Simulation summary

- amorphous InGaZnO4 of low density (5.53 g/cm³), O atom (bonded to 2 In, 1 Ga and 1 Zn; 3.20 Å from the defect) at an O vacancy (charge 0; the missing O was bonded to 1 In, 1 Ga and 1 Zn; nearest metals Ga at 1.5 Å, Zn at 1.7 Å, In at 2.1 Å, Ga at 2.8 Å and Ga at 3.3 Å): LAK on r2SCAN geometries (remark: such values missed their lab check; a learned potential made the glass) electric quadrupole coupling constant C_Q of the O-17 nucleus -1.96 MHz